First-principles data

Task: estimate the DFT (r2SCAN) result for spinel Dy₂MgS₄ (remark: 4f moments left out).
Answer: magnetic moment 0.00 μB/atom

Task: estimate the r2SCAN+rVV10 result for PAt3O4 (Fdd2).
Answer: computed band gap 1.95 eV

Q: What does HSE06+D3 give for PtVSbS₆ (#10)?
A: The maximum on-site magnetic moment is 1.66 μB, the magnetic polarization J is 0.00 T and the energy change from FM to the most stable non-FM ordering is -31 meV per magnetic atom.

Task: estimate the r2SCAN+rVV10 result for YAu₃P₂ (#12).
Answer: formation energy from the elements -0.45 eV/atom

Q: What does hybrid DFT (HSE06) give for Cs₄LiInSn₃ (#1)?
A: The computed smallest direct gap is 0.94 eV and the computed band gap with SOC is 0.73 eV.

Task: estimate the DFT (r2SCAN) result for Rh₅B₂ (#15) (non-spin-polarized).
Answer: calculated density 10.91 g/cm^3, cohesion energy 5.89 eV/atom and DOS at the Fermi level 0.977 per eV per atom

Task: estimate the hybrid DFT (HSE06) result for Sr₂LaCoO₅ (#51).
Answer: computed smallest direct gap 2.88 eV and calculated density 6.08 g/cm^3

Q: What does a learned potential, on a structure that the potential relaxed and DFT didn't give for CaCeEuYBi2Au2O12 (P1)?
A: The volume of the MLFF-optimized structure without DFT optimization is 14.08 Å³ per atom, the energy of formation ΔEf from a machine-learned interatomic potential at the geometry optimized with that potential rather than DFT is -2.167 eV/atom and the energy relative to competing phases from a machine-learning potential, on a geometry optimized with the potential but not with DFT is 79 meV/atom.